Simulation summary

When CCN* → CN* + C* on Al/Co-terminated CoAl(110) is calculated with harmonic transition-state theory on optB88-vdW//rev-vdW-DF2 (remark: the same calculation in rev-vdW-DF2 missed its lab check on barriers), the log10 of the backward rate constant in s⁻¹ (300 °C, per site at unit coverages) is -2.4.

We ran PBE0-D3(BJ)/SMD//B3LYP-D4 on the wet-etch step in which H₂O₂ cleaves the Al-N bond of Al(OH)₂(H₂O)-NHAl(OH)₂(H₂O), a cluster representing AlN, in water without breaking its own O-O bond (1 M etchant, 3 more waters treated explicitly, bond from the metal to the incoming group forms first) (remark: this method missed its lab check; includes the metal's uptake of water; the metal may hold too few waters; forms with a further bridge, which can be much lower, were left out) and found that its Gibbs energy of the reactant complex relative to the separated reactants (25 °C) is -13.8 kJ/mol, its Gibbs energy of the first transition state relative to the separated reactants (Al-O forms and 2 H transfers, 25 °C) is 34.4 kJ/mol, its Gibbs energy of the intermediate relative to the separated reactants (with the bond whole and a new group other than water on the metal, 25 °C) is -2.6 kJ/mol, its Gibbs energy of the second transition state relative to the separated reactants (Al-N breaks and H transfer, 25 °C) is 53.8 kJ/mol and its Gibbs energy of the product complex relative to the separated reactants (25 °C) is -36.3 kJ/mol.

We ran r2SCAN on HSE06 geometries on the N(O)–Mo(In) complex in bixbyite indium oxide (q = +1, S = 1/2, 6-fold coordinated In site with a mean O–In distance of 2.19 Å, approximate C1 symmetry) and found that its net spin on all the In atoms is 0.03 electrons, its net spin on all the Mo atoms is 0.86 electrons, its net spin on all the N atoms is -0.06 electrons and its net spin on all the O atoms is 0.17 electrons.

When the F-43m phase of BP with Ge-for-P substitution at 6.25% of the P positions (doping level 2.7×10²¹ cm⁻³) (neutral dopants on a regular lattice, r2SCAN cell of the dopant-free crystal, SOC off) is calculated with r²SCAN (remark: not checked against measurements), the Fermi level below the valence band edge (undoped host with as many holes in rigid bands) is 0.552 eV and the density of states at the Fermi level (undoped host with as many holes in rigid bands) is 7.8e+21 per eV per cm³.